AM05 run on RbMgAuTe2 (Cmme) (remark: doubtful) finished: hole mass (harmonic mean over directions) = 0.615 m_e
DFT (LDA) run on TaWN2 (P-6m2), -1.2% biaxial strain in the (0001) plane finished: density of states within about 0.2 eV of the Fermi level = 0.378 states/eV per atom, mean Fermi velocity = 5.976 10⁵ m/s, energy relative to the unstrained cell = 7.816 meV/atom, mean in-plane stress, positive in tension = -9.866 GPa
DD-r2SCANH+SOC run on Cs2KHSe2O8 (C2/m) finished: theoretical smallest direct gap = 8.843 eV
PET-OMat-S (machine-learned potential) run on intermetallic AgNi8In3 (R3m), (10-10) plane strained biaxially by +1.5%, remaining dimensions unchanged finished: energy relative to the unstrained cell = 5.503 meV/atom, mean in-plane stress, positive in tension = 4.113 GPa